Computed values

r2SCAN+rVV10 gives GeSi3C4 (space group Pmm2) (at 2 GPa) a DOS near EF (about ±0.2 eV) of 0.173 states/eV per atom.
TPSS predicts that CoAuCu2Zn4 (space group Pmmm) has a DOS near EF (about ±0.2 eV) of 0.431 states/eV per atom.
DFT-PBEsol predicts that PbGe (lead germanide) (space group #216) has a DOS near EF (about ±0.2 eV) of 0.172 states/eV per atom and a Fermi velocity averaged over the Fermi surface of 8.292 10⁵ m/s.
DFT (LDA) gives NbRu2Ir intermetallic (space group #225) (lattice fixed to that of NbRu2Al) a DOS near EF (about ±0.2 eV) of 1.942 states/eV per atom and a Fermi velocity averaged over the Fermi surface of 2.444 10⁵ m/s.